Computed values

LaCl3(10-10), reaction La(THF)* + 3 Cl* → La vacancy + LaCl3(THF)(g) at a top La atom (originally bonded to 8 Cl), 1.96 nm² cell by r²SCAN+rVV10 (remark: not checked against measurements) → desorption energy of the etch product 4.83 eV
complexation reaction [TaO(OH)3(H2O)2] + H2O2 ⇌ [Ta(O2)(OH)3(H2O)2] + H2O in aqueous medium, ligand, in any protonation state: peroxide by r²SCAN-D4/SMD//B3LYP-D4 with 12 explicit outer waters (remark: not checked against measurements, and ωB97M-V/SMD's mean absolute error on binding constants is 1.8 log units) → log10 of the equilibrium constant at 25 °C 4.6
a-In–Ga–Zn–O with cation ratio In:Ga:Zn = 2:3:1, O atom (neighbours Ga at 1.90 Å (which has 5 O), Ga at 1.99 Å (5 O), In at 2.22 Å (6 O), In at 2.37 Å (6 O)), defect-free, quenched sample 2 by LAK ΔSCF on r²SCAN geometries (remark: not checked against measurements; a learned potential made the glass) → core-level O 1s binding-energy shift (relative to its element's mean in the defect-free film) 0.56 eV
a-In–Ga–Zn–O with cation ratio In:Ga:Zn = 4:1:1, Zn atom (bonded to 4 O; 3.59 Å from the defect) at an O vacancy holding one H (charge -1; as H on metal; the missing O was bonded to 4 In; nearest metals Ga at 1.7 Å, In at 1.7 Å, In at 1.8 Å, In at 3.2 Å and Zn at 3.6 Å) by DFT-r2SCAN (remark: such values missed their lab check; a learned potential made the glass; it may ionize in a larger cell; metals trap two of the electrons, and in HSE06 such forms are almost never as stable as charge +1) → quadrupole coupling C_Q of ⁶⁷Zn -36.1 MHz, field-gradient asymmetry η 0.86
elemental tantalum (Im-3m), nitrogen interstitial defect by PBEsol + defect scattering theory → residual resistivity in the dilute limit 4.35 μΩ cm per at.%
pristine (111) face of Cu2O, ordered monolayer of the thiol C6H6S (R-SH → RS* + H*, R = phenyl, H* on a surface anion) by optB88-vdW on rev-vdW-DF2 geometries (remark: this kind of calculation missed its lab check; a non-stoichiometric surface may be more stable; at one density or more, the molecules pull a cation off the surface, and may etch it; at one density or more, includes a rearrangement of the surface) → packing density with the lowest energy per molecule (out of 3.23 and 4.84) 3.23 molecules/nm²
dissociation of FeH2(CO)4 into FeH(CO)4 and H in the gas phase by r²SCAN-D4//ωB97X-D3(BJ) (remark: not checked against measurements) → bond dissociation energy at 0 K 2.76 eV
amorphous In-Ga-Zn oxide (In:Ga:Zn = 5:1:3), metal with a share of the trapped electrons at an O vacancy (charge 0) by HSE06 on r²SCAN geometries (remark: such values missed their lab check, which had only other elements; a learned potential made the glass; some sites may ionize in a larger cell; some sites aren't minima in HSE06) → size of the quadrupole coupling C_Q of ¹¹⁵In (mean over the 6 sites where it's bonded to 5 O) 186 MHz